crystal; case; method; result
gaseous disilazane⁺; doublet, cation of: disilazane; ωB97X-D3(BJ); "net charge on each SiH3 group from Hirshfeld population analysis 0.45 e; Hirshfeld group charge of NH 0.10 e; net spin population on each SiH3 unit in the Hirshfeld (stockholder) scheme 0.12; Hirshfeld spin population of the NH fragment 0.76"
gaseous disilazane; -; ωB97X-D3(BJ); "net charge on each SiH3 group from Hirshfeld population analysis 0.13 e; Hirshfeld group charge of NH -0.25 e"
gaseous NSi2H6; name: disilylaminyl radical; ωB97X-D3(BJ); "net charge on each SiH3 group from Hirshfeld population analysis 0.15 e; Hirshfeld charge of the nitrogen atom -0.31 e; net spin population on each SiH3 unit in the Hirshfeld (stockholder) scheme 0.12; N Hirshfeld spin population 0.75"